Computed values

Task: estimate the DFT-r2SCAN result for a Si substitutional on Ga (site 1 of 3) in GaFe (R-3m) (1 in 13).
Answer: D(E) averaged from about 0.4 eV below to about 0.4 eV above E_F 0.446 states/eV per atom, spin polarization near the Fermi level -54.93 %, total spin magnetic moment of the cell 29.95 μB and max. atomic spin moment m_s 2.651 μB

Q: What does DFT-HSE06 give for a Nb substitutional on Mo (next to 4 S and 2 Se) in V₂Mo₂S₃Se₅ (Pm) (1 in 4)?
A: The max. atomic spin moment m_s is 1.289 μB.